Simulation summary

Task: estimate the r2SCAN-D4//ωB97X-D3(BJ) result for the gas-phase dissociation Mn(EtCp)(OH) → Mn(OH) + EtCp (remark: not checked against measurements).
Answer: energy required to break the bond at T = 0 K 3.00 eV

Q: What does CCSD(T)//ωB97X-D3(BJ) give for the gas-phase dissociation Co(CO)(NO)(CNMe) → Co(CO)(CNMe) + NO (CNMe: methyl isocyanide) (remark: not checked against measurements; some of this molecule's thresholds have a large triples correction)?
A: The energy required to break the bond at T = 0 K is 1.70 eV.

Task: estimate the ωB97M-V//ωB97X-D3(BJ) result for the gas-phase dissociation MnCp(C2H4)(CO)2 → Mn(C2H4)(CO)2 + Cp (remark: not checked against measurements; the double hybrid and the other functionals disagree).
Answer: energy required to break the bond at T = 0 K 3.68 eV

Task: estimate the CCSD(T)//ωB97X-D3(BJ) result for the gas-phase dissociation ScEt2(NH2) → ScEt2 + NH2 (remark: not checked against measurements).
Answer: energy required to break the bond at T = 0 K 4.60 eV

Q: What does r2SCAN-D4//ωB97X-D3(BJ) give for the gas-phase dissociation AsMe2(NEtMe) → AsMe2 + NEtMe (remark: not checked against measurements)?
A: The energy required to break the bond at T = 0 K is 2.12 eV.

Q: What does ωB97M-V//ωB97X-D3(BJ) give for the unimolecular gas-phase decomposition of Cr(CO)₄(PH₃) to Cr(CO)₃(PH₃) + CO (remark: not checked against measurements)?
A: The energy required to break the bond at T = 0 K is 1.57 eV.

Task: estimate the r2SCAN-D4//ωB97X-D3(BJ) result for the gas-phase dissociation LaCl2(OEt) → LaCl(OEt) + Cl (remark: not checked against measurements).
Answer: energy required to break the bond at T = 0 K 5.25 eV

Task: estimate the ωB97M-V//ωB97X-D3(BJ) result for the gas-phase dissociation Ni(OH)(dmap) → Ni(OH) + dmap (dmap: 1-dimethylamino-2-propoxo) (remark: not checked against measurements).
Answer: energy required to break the bond at T = 0 K 4.44 eV

Task: estimate the ωB97M-V//ωB97X-D3(BJ) result for the gas-phase dissociation MnCp(CO)2(OH2) → Mn(CO)2(OH2) + Cp (remark: not checked against measurements; the double hybrid and the other functionals disagree; spin-contaminated).
Answer: energy required to break the bond at T = 0 K 3.82 eV

Task: estimate the PBE0-D3(BJ)//ωB97X-D3(BJ) result for the gas-phase dissociation Co(vtms)(CO)2(NO) → Co(vtms)(CO)2 + NO (vtms: vinyltrimethylsilane) (remark: not checked against measurements).
Answer: energy required to break the bond at T = 0 K 1.32 eV

Task: estimate the r2SCAN-D4//ωB97X-D3(BJ) result for the gas-phase dissociation La(NH2)(NEtMe)2 → La(NH2)(NEtMe) + NEtMe (remark: not checked against measurements).
Answer: energy required to break the bond at T = 0 K 3.20 eV

Task: estimate the r2SCAN-D4//ωB97X-D3(BJ) result for the gas-phase dissociation Mg(EtCp)(NH2) → Mg(NH2) + EtCp (remark: not checked against measurements).
Answer: energy required to break the bond at T = 0 K 3.30 eV

Task: estimate the CCSD(T)//ωB97X-D3(BJ) result for the gas-phase dissociation NbEtCl4 → NbCl4 + C2H5 (remark: not checked against measurements; some of this molecule's thresholds have a large triples correction).
Answer: energy required to break the bond at T = 0 K 1.65 eV

Task: estimate the r2SCAN-D4//ωB97X-D3(BJ) result for the gas-phase dissociation CoCp(CO)(NMe3) → CoCp(CO) + NMe3 (remark: not checked against measurements; the double hybrid and the other functionals disagree; a ground state's spin is unsure).
Answer: energy required to break the bond at T = 0 K 0.64 eV

Task: estimate the CCSD(T)//ωB97X-D3(BJ) result for the gas-phase dissociation SiF(OMe)3 → Si(OMe)3 + F (remark: not checked against measurements).
Answer: energy required to break the bond at T = 0 K 7.12 eV

Q: What does r2SCAN-D4//ωB97X-D3(BJ) give for the gas-phase dissociation As(NH2)(OtBu)2 → As(OtBu)2 + NH2 (remark: not checked against measurements)?
A: The energy required to break the bond at T = 0 K is 2.90 eV.